{"formula": "tetragonal Li₄Al₃Sb₂Te₂I₃", "sg": "I4̄m2", "xc": "r2SCAN", "r2SCAN electronic dielectric constant": 5.29}
{"formula": "NbW2B", "sg": "Pmmn", "case": "(001) surface", "xc": "r2SCAN", "work function Φ [eV]": 3.97}
{"formula": "monoclinic RbYHf₂O₆", "sg": "P2₁/c", "xc": "r2SCAN+rVV10", "magnetization M [μ_B/atom]": 0.00}
{"formula": "tetragonal ZnBeO₂(102) surface", "sg": "I4̄2d", "xc": "r2SCAN", "ionization potential [eV]": 6.64}
{"formula": "tetragonal Cs₂Ba₄CuZn₄Ge₄Si₂₅", "sg": "I4̄", "xc": "r2SCAN", "mean energy for a set of vacant lattice sites [eV]": 2.04}
{"formula": "monoclinic OsC₂O₂IBr", "sg": "Cc", "xc": "HSE06", "calculated electronic band gap [eV]": 3.06}
{"formula": "orthorhombic Ti₃VC₄", "sg": "Cmmm", "xc": "r2SCAN", "shear modulus of elasticity [GPa]": 207, "Young's modulus [GPa]": 498}
{"formula": "YBi3S6", "sg": "R-3m", "xc": "r2SCAN+rVV10", "hydrogenic donor ionization energy ED [meV]": 11.8, "ε_static (point-charge screening)": 26.7}